Simulation summary

1. antipolar orthorhombic (Pbca) Hf0.5Zr0.5O2 with Gd on 6.25% of the cation sites, Ce on 3.12% of the cation sites and compensating vacancies on 1.56% of the O sites, stress-free, one quasi-random Zr15Hf14Gd2CeO63 cell: DFT (r2SCAN) (remark: not checked against measurements) shortest lattice parameter of the pseudocubic cell 5.066 Å, intermediate pseudo-cubic cell parameter 5.127 Å, longest pseudocubic axis 5.270 Å
2. gaseous CClI3⁻, doublet, anion of: chlorotriiodomethane: ωB97X-D3(BJ) minimum I atomic spin population (Hirshfeld) 0.09, most positive spin population of an individual iodine atom from Hirshfeld analysis 0.43
3. an isolated pair of neutral Na and Zn atoms, lowest electronic state found, classical scattering by the repulsive part of the potential, by centre-of-mass energy: scalar-relativistic ωB97M-V (remark: not checked against measurements) diffusion cross section at 100 eV 2.80 Å², diffusion cross section at 300 eV 1.64 Å², diffusion cross section at 1000 eV 0.774 Å², diffusion cross section at 3000 eV 0.354 Å²
4. the reaction WBr5* → WBr4* + Br* on W(110): rev-vdW-DF2 (remark: it probably has a faster way to split; further bonds break past the saddle) W-Br bond length in the transition state (breaking bond) 2.79 Å, ν_imag of the transition state (magnitude, slab frozen) 14 1/cm, net QTAIM charge on the adsorbate in the transition state -1.45 e, zero-point energy correction to the forward activation energy -0.01 eV
5. the gas-phase addition MoOCl4 + SiH4 → MoH(SiH3O)Cl4: ωB97X-D3(BJ) (remark: a species has a lower, rearranged form) partial charge on the product's molybdenum atom (Hirshfeld scheme) 0.74 e, partial charge on the product's silicon atom (Hirshfeld scheme) 0.38 e
6. R-stacked 2L-WSe2 halfway along the sliding coordinate connecting the AbA BcB and AbA CaC states, sites lettered from the bottom, anions in capitals, in an applied vertical field D/ε0, positive upward, atoms held fixed: DFT-LDA (remark: not checked against measurements) energy relative to AbA BcB stacking at -2 V/nm 19.24 meV per unit cell, energy relative to AbA BcB stacking at -1 V/nm 18.93 meV per unit cell, energy relative to AbA BcB stacking at -0.4 V/nm 18.73 meV per unit cell, energy relative to AbA BcB stacking at 0 V/nm 18.60 meV per unit cell, energy relative to AbA BcB stacking at 0.4 V/nm 18.46 meV per unit cell, energy relative to AbA BcB stacking at 1 V/nm 18.25 meV per unit cell
7. gas-phase reaction Si(NMe2)3(OSiH3) → Si(NMe2)3 + OSiH3: ωB97M(2)//PBE0-D3(BJ) (remark: not checked against measurements) bond dissociation enthalpy, ΔH_298 587.9 kJ mol⁻¹
8. CCHCHCHCCHCHC adsorbed on Rh(111) precovered with 4.0 N per nm², 1.01 nm² cell: rev-vdW-DF2 (remark: the layer rearranges into a higher form than its reference, and a lower one may exist) nearest-neighbour C_ads–Rh_surf distance 1.93 Å, largest C-C bond length inside the adsorbate 1.45 Å
9. 2×1-reconstructed (100) face of silicon with one hydrogen atom chemisorbed on every dimer atom, band of the rock of CH2 bonded to C and N (mixed with the rock of CH3 bonded to C; one mode per cell) at the reacting site after the step Si-H* + Hf(NEtMe)4 → Si-NEtMe* + HfH(NEtMe)3, 1.2 nm² cell: r2SCAN+rVV10 (remark: the product may have lower forms) harmonic frequency 793 1/cm, harmonic frequency of the deuterated isotopologue (D replacing H) 584 1/cm
10. beta-carborundum, chromium atom occupying a silicon lattice site (Cr_Si), neutral, 2 unpaired electrons, 1e20 defects/cm³: PBEsol (partly with r2SCAN force constants) + T-matrix and Boltzmann transport (remark: the same calculation in r2SCAN missed its lab check; leaves out scattering by the defect's spin or reorientation; may not be converged in the phonon mesh; from a small supercell, whose images affect the defect strongly) lattice thermal conductivity κ_L at room temperature in the mass-only approximation for defect scattering 325 W/m·K, κ_lat at room temperature with the defect modeled as a pure force-constant perturbation 343 W/m·K
11. surface reaction RuF5(ads) + H(ads) → RuF4(ads) + HF(ads) on Ru(0001): r2SCAN+rVV10//rev-vdW-DF2 (remark: the same calculation in rev-vdW-DF2 missed its lab check; probably too high; only an estimate, as no saddle converged) ΔE‡ from the separately adsorbed reactants 1.50 eV
12. clean Ta(110) surface, etch step Cl2(g) → 2 Cl (each on 3 Ta) (Cl2 breaking its Cl-Cl bond), 1.23 nm² cell: r2SCAN+rVV10 change in zero-point energy from the separated reactants to the product 0.04 eV